Computed values

We ran transition-state theory with Eckart tunneling on r2SCAN-D4//ωB97X-D3(BJ) on the gas-phase ligand-exchange reaction GeH₃Cl + SiH₄ → GeH₄ + SiH₃Cl (remark: not checked against measurements) and found that its log10 k_HPL at 100 °C (k in cm³/molecule/s) is -36.8, its log10 k_HPL at 200 °C (k in cm³/molecule/s) is -31.5, its log10 k_HPL at 300 °C (k in cm³/molecule/s) is -28.0 and its log10 k_HPL at 400 °C (k in cm³/molecule/s) is -25.6.
When an ordered monolayer of the phosphonic acid C6H7O3P (R-PO(OH)2 → RPO3H* + H*, R = phenyl, H* on a surface anion) on bare tetragonal SrTiO3(001), TiO2-ended (3.3 molecules/nm², 1 per cell) is calculated with optB88-vdW on rev-vdW-DF2 geometries (remark: this kind of calculation missed its lab check; such changes were mostly too negative), the vacuum level shift ΔE_vac on coating, excluding band bending is -1.12 eV.
When an O atom (bonded to 1 Ga and 3 Zn; 3.36 Å from the defect) at interstitial H (charge -1; as H on metal; nearest metals Zn at 1.6 Å, Zn at 1.7 Å, Zn at 2.8 Å, Zn at 2.8 Å and Ga at 2.9 Å) in non-crystalline In–Ga–Zn oxide with [In]:[Ga]:[Zn] = 1:3:6 is calculated with r²SCAN (remark: not checked against measurements; a learned potential made the glass; usually not the lowest form at this charge; includes a lasting rearrangement of the glass; without the cell's charged background, about 0.2 eV higher per unit of positive charge; with the core hole its sign may differ), the initial-state O 1s core-level shift (CLS) from the mean O binding energy in the defect-free film is 0.38 eV and the O 1s binding energy shift without final-state effects, relative to the same atom in the absence of the defect is 0.28 eV.
We ran HSE06-D3(BJ)//r2SCAN+rVV10 on the reaction O-InMe2* + H2Se → O-InMe(SeH)* + CH4 (co-reactant's ligand exchange; following O-H* + InMe3 → O-InMe2* + CH4; the grafted In is bonded to one O and one OH of the surface) on (101) surface of α-cristobalite SiO₂ with 4.9 Q³ silanols per nm² (periodic cell with a 1.63 nm² cross section) (remark: r2SCAN+rVV10 missed its lab check on barriers) and found that its E_act (adsorbed reactants → TS) is 0.73 eV, its saddle-point energy relative to the reactant asymptote is 0.23 eV and its reverse energy barrier from the product state before desorption is 1.88 eV.
We ran HSE06+rVV10 on r2SCAN+rVV10 geometries on one Sr atom on free-standing monolayer 1H-MoSe2 with a vacancy of one Mo and three of its Se neighbours (cut from the upper face) (remark: the same calculation in r2SCAN+rVV10 missed its lab check) and found that its E_bind at the most favourable binding site, free-atom reference, positive when bound is 4.39 eV, its transition-state energy relative to the isolated atom, for passage through the sheet is -3.14 eV, its energy of the lowest-energy site referenced to the adatom on the pristine sheet is -3.09 eV and its saddle-point energy for permeation through the sheet, relative to an adatom on the pristine sheet is -1.83 eV.
We ran r2SCAN+rVV10 on non-centrosymmetric orthorhombic HfO₂ (Pca2_1) with a cation-site La fraction of 12.5%, a compensating O-site vacancy fraction of 3.12% and the dopants filling neighbouring cation sheets one at a time perpendicular to the a direction (Hf₂₈La₄O₆₂ cell, zero applied stress, homogeneous P reversal with polar → spacer and spacer → polar layer transformation) and found that its average relative displacement of anions and cations on polarization reversal is 0.497 Å and its path-averaged effective charge of an anion is -1.96 e.
We ran PBEsol on the band of the W-F stretch of F bonded to Ru and W (2 modes per cell) at the reacting site after the step WF4* → WF3* + F* (earlier: WF6 dissociates at its bond to F, then the fragment gives F to the face) on bare Ru(0001) (1.0 nm² cell) (remark: the product may have lower forms) and found that its avg. bond length (stretching bonds) is 1.959 Å.
When an In atom (bonded to 5 O; to 6 O without the defect; 2.41 Å from the defect) at an O vacancy holding one H (charge -1; as H on metal; the missing O was bonded to 1 In, 2 Ga and 1 Zn; nearest metals Ga at 1.5 Å, Zn at 1.7 Å, In at 2.4 Å, Ga at 2.5 Å and Ga at 2.9 Å) in InGaZnO₄ in the amorphous phase is calculated with r²SCAN (remark: not checked against measurements; a learned potential made the glass; it may ionize in a larger cell; metals trap two of the electrons, and in HSE06 such forms are almost never as stable as charge +1; without the cell's charged background, about 0.2 eV higher per unit of positive charge; with the core hole its sign may differ), the initial-state In 1s core-level shift (CLS) from the mean In binding energy in the defect-free film is 0.04 eV and the In 1s binding energy shift without final-state effects, relative to the same atom in the absence of the defect is 0.29 eV.
We ran LAK on r2SCAN geometries on an O atom (bonded to 2 In and 2 Zn; 3.96 Å from the defect) at two interstitial H from a split H2 (charge 0; as one H on metal and a hydroxyl; the metals nearest to either H are Zn at 1.7 Å, Zn at 1.8 Å, In at 2.7 Å, Zn at 2.7 Å and Zn at 2.7 Å) in non-crystalline In–Ga–Zn oxide with [In]:[Ga]:[Zn] = 5:1:6 (remark: such values missed their lab check; a learned potential made the glass) and found that its ¹⁷O NMR quadrupolar coupling parameter C_Q is 3.00 MHz.
When a platinum-for-lead substitution in rhombohedral Pb₂ZrTiO₆ in R3m (lattice site of multiplicity 3 and Wyckoff letter a, bonded to 9 O, bond lengths averaging 2.77 Å) is calculated with HSE06 (remark: a further charge may be stable; a charge may not be stable), the highest stable charge state is 4 e.
When the reaction OH(surface) + HCl(g) → Cl(surface) + H2O(g) on germanium (100)-(2×1) whose dimers each hold one OH and one hydrogen, all OH on the same side of the row, after 1.6 OH per nm² are replaced by chlorine (lateral cell area of 1.28 nm²) is calculated with rev-vdW-DF2//r2SCAN+rVV10 (remark: r2SCAN+rVV10 missed its lab check on metals), the ΔEr averaged over coverage from 0 to this value is -0.62 eV and the incremental reaction energy, averaged from 0.8 per nm² up to this coverage is -0.62 eV.
When the gas-phase abstraction Ru(chd)(CO)3 + Br → Ru(cyclo[CH2CHCHCHCHCH])(CO)3 + HBr (chd: 1,3-cyclohexadiene) is calculated with PW6B95-D3(BJ)//ωB97X-D3(BJ) (remark: the same calculation in ωB97M-V missed its lab check on activation energies; the saddle lies below the separated products), the ΔH‡(298 K) relative to separated reactants on the doublet surface is -23.4 kJ mol⁻¹.